Task: estimate the r2SCAN0 result for Sr3Sc4O9 [R3].
Answer: calculated lowest direct bandgap 6.15 eV, crystal density 4.50 g/cm^3 and formation energy with respect to competing phases 46 meV atom⁻¹

Task: estimate the HSE result for ZrWO₄ [P2/c, #13].
Answer: calculated lowest direct bandgap 1.63 eV and calculated energy gap including spin-orbit interaction 1.42 eV

Task: estimate the HSE result for SbAsTeSe₂ [R3m, #160].
Answer: calculated lowest direct bandgap 0.25 eV and calculated energy gap including spin-orbit interaction 0.09 eV

Task: estimate the HSE06+D3 result for InSiSe₃ [P3̄1m, #162].
Answer: calculated lowest direct bandgap 2.23 eV, calculated energy gap including spin-orbit interaction 1.62 eV, crystal density 5.34 g/cm^3 and formation energy with respect to competing phases -58 meV atom⁻¹